Computed values

With DFT-LDA, we obtain for a (001)-oriented ScAg2 surface [I4/mmm, No. 139] (17.9 Å film) an electronic density of states near the Fermi level (within about 0.2 eV) of 0.663 states/eV per atom.

Calculations on WGeSi [I4mm, No. 107] with DFT-LDA yield an electronic density of states near the Fermi level (within about 0.2 eV) of 0.189 states/eV per atom and a ⟨v_F⟩ of 4.700 10⁵ m/s.

Calculations on a (010)-oriented PdPt5Ge3 surface [Amm2, No. 38] (17.3 Å film) with GGA-PBE yield an electronic density of states near the Fermi level (within about 0.2 eV) of 0.281 states/eV per atom.

With GGA-PBEsol, we obtain for a (100)-oriented TiCd surface [P4/nmm, No. 129] (10.0 Å film) an electronic density of states near the Fermi level (within about 0.2 eV) of 0.988 states/eV per atom.

With PBEsol+D3(BJ), we obtain for a (010) surface slab of Zn2Al3 (about 14 Å thick ({110} on the underlying cubic axes), with Sn for the outermost Al) an electronic density of states near the Fermi level (within about 0.2 eV) of 0.332 states/eV per atom.

Calculations on anatase iridium dioxide with AM05 yield an electronic density of states near the Fermi level (within about 0.2 eV) of 0.597 states/eV per atom.

With GGA-PBE, we obtain for a (11-20)-oriented RuIr surface [R-3m, No. 166] (9.5 Å film) an electronic density of states near the Fermi level (within about 0.2 eV) of 1.300 states/eV per atom.

Calculations on HfSnSe2Te2 [Pm, No. 6] with DFT-LDA yield an electronic density of states near the Fermi level (within about 0.2 eV) of 0.288 states/eV per atom.

With GGA-PBE, we obtain for a (110)-oriented Fe3Ni2 surface [C2/m, No. 12] (3.7 Å film) an electronic density of states near the Fermi level (within about 0.2 eV) of 1.027 states/eV per atom, a spin polarization around the Fermi energy of -67.93 % and a maximum atom-resolved spin moment of 2.911 μB.

With MS2, we obtain for the (11-20) surface of SiTiN2 [R-3m] (8.3 Å film) an electronic density of states near the Fermi level (within about 0.2 eV) of 0.344 states/eV per atom.

Calculations on 2H-TaS2 [P63/mmc] with DFT-LDA yield an electronic density of states near the Fermi level (within about 0.2 eV) of 0.735 states/eV per atom.

With GGA-PBEsol, we obtain for RuIrNiCu [Pmm2] an electronic density of states near the Fermi level (within about 0.2 eV) of 1.013 states/eV per atom and a ⟨v_F⟩ of 3.002 10⁵ m/s.

With optB88-vdW, we obtain for HfZrSe2Te2 [Pm, No. 6] an electronic density of states near the Fermi level (within about 0.2 eV) of 0.144 states/eV per atom.

Calculations on a (110)-oriented CaF2-type nickel disilicide surface (15.2 Å film) with GGA-PBE yield an electronic density of states near the Fermi level (within about 0.2 eV) of 0.282 states/eV per atom.

With WC, we obtain for a two-dimensional crystal of Zr3SnS8 [P-3m1, No. 164] (2 layers) (remark: doubtful) an electronic density of states near the Fermi level (within about 0.2 eV) of 0.096 states/eV per atom.

With RPBE, we obtain for a (001)-oriented rock-salt yttrium monobismuthide surface (15.8 Å film) an electronic density of states near the Fermi level (within about 0.2 eV) of 0.123 states/eV per atom.

Calculations on a (010)-oriented VW surface [Cmmm, No. 65] (6.6 Å film) with DFT-LDA yield an electronic density of states near the Fermi level (within about 0.2 eV) of 1.136 states/eV per atom.

Calculations on a (110)-oriented CoPd surface [Pmmm, No. 47] (4.2 Å film) with GGA-PBEsol yield an electronic density of states near the Fermi level (within about 0.2 eV) of 0.986 states/eV per atom, a spin polarization around the Fermi energy of -56.24 % and a maximum atom-resolved spin moment of 1.946 μB.

Calculations on the (0001) surface of In [P63/mmc] (5.4 Å film) with rSCAN yield an electronic density of states near the Fermi level (within about 0.2 eV) of 0.623 states/eV per atom.

Calculations on the (100) surface of TiTa2W3 [P2/m] (8.4 Å film) with r²SCAN yield an electronic density of states near the Fermi level (within about 0.2 eV) of 1.087 states/eV per atom.

With rev-vdW-DF2, we obtain for TaSnSe4 [P2/m, No. 10] an electronic density of states near the Fermi level (within about 0.2 eV) of 0.444 states/eV per atom.

With revPBE, we obtain for PtInGa [F-43m, No. 216] an electronic density of states near the Fermi level (within about 0.2 eV) of 0.376 states/eV per atom and a ⟨v_F⟩ of 11.08 10⁵ m/s.

With PW91, we obtain for Fe2Ni2AsP [R-3m, No. 166] an electronic density of states near the Fermi level (within about 0.2 eV) of 1.019 states/eV per atom, a spin polarization around the Fermi energy of -60.17 % and a maximum atom-resolved spin moment of 0.819 μB.

Calculations on a (10-10)-oriented YPtGa surface [P-62m, No. 189] (18.9 Å film) with r²SCAN yield an electronic density of states near the Fermi level (within about 0.2 eV) of 0.626 states/eV per atom.

Calculations on the (010) surface of OsPtO4 [Cmmm] (6.4 Å film) with GGA-PBE yield an electronic density of states near the Fermi level (within about 0.2 eV) of 0.523 states/eV per atom.

With GGA-PBE, we obtain for a (100)-oriented orthorhombic platinum monosilicide surface [Pnma, No. 62] (11.3 Å film) an electronic density of states near the Fermi level (within about 0.2 eV) of 0.289 states/eV per atom.

Calculations on CoNiIn2 [P4/mmm, No. 123] with DFT-LDA yield an electronic density of states near the Fermi level (within about 0.2 eV) of 0.633 states/eV per atom, a ⟨v_F⟩ of 4.117 10⁵ m/s, a spin polarization around the Fermi energy of -2.98 % and a maximum atom-resolved spin moment of 0.428 μB.

Calculations on a (100)-oriented ZrNiSi2 surface [Pmn21, No. 31] (3.9 Å film) with GGA-PBEsol (remark: doubtful) yield an electronic density of states near the Fermi level (within about 0.2 eV) of 0.452 states/eV per atom.

Calculations on a (10-10) surface slab of AuCuSn2 (about 7 Å thick, with Ge for the outermost Sn) with r²SCAN yield an electronic density of states near the Fermi level (within about 0.2 eV) of 0.426 states/eV per atom.

With DFT-LDA, we obtain for a (110)-oriented CuIn4 surface [Ccce, No. 68] (5.4 Å film) an electronic density of states near the Fermi level (within about 0.2 eV) of 0.533 states/eV per atom.

Calculations on a (110)-oriented BaFe2S3 surface [Cmcm, No. 63] (13.2 Å film) with DFT-LDA (remark: doubtful) yield an electronic density of states near the Fermi level (within about 0.2 eV) of 0.671 states/eV per atom.

Calculations on a (001) surface slab of metallic lead (Pb) (about 7 Å thick, with Sb for the outermost Pb) with r²SCAN yield an electronic density of states near the Fermi level (within about 0.2 eV) of 0.631 states/eV per atom.